We ran r2SCAN meta-GGA on PdZn<sub>3</sub>(100) (#139) (7.5 Å film) and found that its N(E) within ~0.2 eV of E<sub>F</sub> is 0.341 states/eV per atom.
When TaWMoP3 (P-6m2) is calculated with rev-vdW-DF2, the N(E) within ~0.4 eV of E<sub>F</sub> is 0.431 states/eV per atom.
When a neutral C vacancy in SnGe2C (P-6m2) (32-atom cell, from the pure elements) is calculated with DFT (PBEsol), the formation energy is -1.15 eV.
We ran DFT (PBEsol) on a (10-10) film of K2AlF6 (about 10 Å thick (on the ordered crystal's own axes)) and found that its calculated E<sub>gap</sub> is 0.00 eV.
We ran HSE06 hybrid DFT on S substituting for O in rhombohedral KNbO3 (R3m) (1 in 21) (remark: doubtful: it includes the strain energy of another functional's geometry) and found that its energy of substitution is 3.73 eV.
We ran DFT-LDA on the neutral platinum vacancy in TiPtS<sub>3</sub>Se (#8) (36-atom cell, from the pure elements) (remark: doubtful: it includes the strain energy of another functional's geometry) and found that its formation energy is 2.84 eV.
When the neutral arsenic vacancy (site 1 of 2) in Al<sub>7</sub>P<sub>5</sub>As<sub>2</sub> (#160) (56-atom cell) is calculated with LAK (remark: doubtful), the total spin magnetic moment of the cell is 1 μ_B.
We ran r²SCAN+rVV10 on SrNiGa<sub>3</sub>(100) (#107) (10.7 Å film) and found that its surface energy σ is 1.17 J/m^2.
We ran DFT (PBEsol) on ZrS<sub>2</sub>(100) (#11) (14.4 Å film) and found that its surface energy σ is 0.27 J/m^2.
We ran PET-OMat-S+D3(BJ) (machine-learned potential) on Hg<sub>2</sub>Zn<sub>2</sub>SeTe<sub>3</sub> (#1) and found that its volume is 30.1 Å³/atom.
We ran SG4 on CuAgZnZrSe<sub>4</sub> (#5) and found that its median photon energy hν for optical transitions is 3.497 eV and its ΔE<sub>mix</sub> vs. Fmm2 Cu<sub>2</sub>ZnZrSe<sub>4</sub> and Fmm2 Ag<sub>2</sub>ZnZrSe<sub>4</sub> is -1.303 meV per atom.
When a neutral O vacancy (site 1 of 4) in SrGa2B2O7 (Cmcm) (48-atom cell, from the pure elements) is calculated with PBEsol+D3(BJ) (remark: doubtful: it includes the strain energy of another functional's geometry), the formation energy is 5.63 eV.
We ran DFT (PBEsol) on a neutral rhodium antisite on the magnesium site in Mg<sub>2</sub>RhAu (#225) (32-atom cell) and found that its N(E) within ~0.4 eV of E<sub>F</sub> is 0.521 states/eV per atom.
We ran HSEsol on MgMnSi (#129) and found that its N(E) within ~0.2 eV of E<sub>F</sub> is 0.304 states/eV per atom and its spin polarization near the Fermi level is 12.82 %.
We ran MS0 on Zr<sub>3</sub>Ti<sub>5</sub>N<sub>8</sub> (#166) and found that its N(E) within ~0.4 eV of E<sub>F</sub> is 0.379 states/eV per atom.
When PdZn<sub>5</sub>(10-10) (#189) (16.3 Å film) is calculated with MS-PBEl, the E<sub>vac</sub> − E<sub>F</sub> is 3.92 eV.
We ran DFT-LDA on VRh<sub>3</sub>(111) (#221) (8.7 Å film) and found that its N(E) within ~0.2 eV of E<sub>F</sub> is 1.122 states/eV per atom.
We ran vdW-DF3-opt1 on Y<sub>2</sub>Rh<sub>2</sub>In(010) (#71) (11.6 Å film) and found that its E<sub>vac</sub> − E<sub>F</sub> is 3.91 eV.
We ran DSH on zinc-blende ZnSe (#216) and found that its calculated largest energy gap near the Fermi level is 2.950 eV and its calculated highest occupied to lowest unoccupied eigenvalue gap is 2.950 eV. In experiments on it, the band gap is 2.58 eV (298 K).
We ran rev-vdW-DF2 on a neutral Ti-on-Ga antisite (site 3 of 4) in Sc2TiGa9 (P4/mmm) (24-atom cell) and found that its N(E) within ~0.4 eV of E<sub>F</sub> is 0.506 states/eV per atom.
When MgHgTe<sub>2</sub>(110) (#122) (9.1 Å film) is calculated with DFT (PBEsol), the surface energy σ is 0.26 J/m^2.
When W<sub>6</sub>Si<sub>3</sub>CN<sub>2</sub> (#3) is calculated with r2SCAN meta-GGA, the E<sub>f</sub> is 0.03 eV atom⁻¹.
We ran DFT (PBEsol) on Pt<sub>2</sub>Ag<sub>3</sub>(001) (#139) (10.3 Å film) and found that its surface energy σ is 1.25 J/m^2.
When LaYO2Te (I4mm) is calculated with TM, the volume is 20.4 Å³/atom.
We ran HSE06 hybrid DFT on ScFeAl<sub>2</sub> (#123) (remark: doubtful: it includes the strain energy of another functional's geometry) and found that its E<sub>f</sub> is -0.32 eV atom⁻¹.
When an arsenic substitutional on oxygen (site 1 of 4) in TaVO<sub>5</sub> (#62) (1 in 20) is calculated with HSE06 hybrid DFT (remark: doubtful: differences from other cells or methods may come from unequal k-meshes, smearings or other settings), the calculated largest energy gap near the Fermi level is 1.500 eV, the total spin magnetic moment of the cell is 0.000 μ_B and the maximum site-projected spin moment is 0.000 μ_B.
We ran r2SCAN meta-GGA on a hafnium substitutional on scandium in MgSc<sub>2</sub>Al<sub>9</sub> (#123) (1 in 8) and found that its energy of substitution is 0.24 eV.
We ran r2SCAN meta-GGA on the neutral scandium vacancy (site 3 of 4) in Sc<sub>5</sub>Al<sub>3</sub>N<sub>8</sub> (#99) (32-atom cell) and found that its average outward relaxation of the first-neighbor shell around the defect is 0.051 Å and its maximum atomic displacement in the host lattice is 0.125 Å.
When ZnCd<sub>5</sub>O<sub>6</sub> (#157) is calculated with optB88-vdW (remark: doubtful: it includes the strain energy of another functional's geometry), the ΔE<sub>mix</sub> vs. P63mc ZnO and P63mc CdO is 4.930 meV per atom.
We ran rVV10 on a 2D sheet of HfSeH<sub>2</sub> (#166) (1 layer) and found that its conduction band minimum below the vacuum level is 4.74 eV.
When BaSrPd<sub>2</sub>P<sub>2</sub> (#164) is calculated with mBEEF, the N(E) within ~0.2 eV of E<sub>F</sub> is 0.542 states/eV per atom.
We ran DFT (PBEsol) on Cd<sub>4</sub>ZnSTe<sub>4</sub>(11-20) (#160) (4.4 Å film) and found that its surface energy σ is 0.22 J/m^2.